We ran MACE-MPA-0 (machine-learned potential) on iridium at the nickel position in C15 HfNi2 (1 out of 16) and found that its substitution energy E_sub is -0.73 eV. When silicon at the arsenic position (next to 1 Al and 3 In) in In2GaAl2As5 in No. 8 (1 out of 15) is calculated with PBE (remark: doubtful), the substitution energy E_sub is 1.50 eV. We ran PBEsol on a substitutional tin impurity in face-centered cubic Zn (1 out of 27) and found that its substitution energy E_sub is 0.58 eV. We ran MACE-MPA-0 (machine-learned potential) on phosphorus at the oxygen position (site 2 of 3) in Cs3AlO3 in No. 14 (1 out of 12) and found that its substitution energy E_sub is 4.90 eV. We ran r²SCAN+rVV10 on manganese at the iron position in rhombohedral BiFeO3 (1 out of 6) (remark: doubtful: it includes the strain energy of another functional's geometry) and found that its substitution energy E_sub is -0.89 eV. We ran MACE-MPA-0 (machine-learned potential) on Ga substituting for Pb in beta-PbO in Pbcm (1 in 16) (remark: doubtful: it includes the strain energy of another functional's geometry) and found that its substitution energy E_sub is -0.16 eV. When germanium at the indium position in In2GaAl3N6 in No. 157 (1 out of 6) is calculated with MACE-MPA-0+D3(BJ) (machine-learned potential), the substitution energy E_sub is -0.92 eV. When S substituting for N in wurtzite InN in P63mc (1 in 18) is calculated with LDA (remark: doubtful: it includes the strain energy of another functional's geometry), the substitution energy E_sub is 0.04 eV.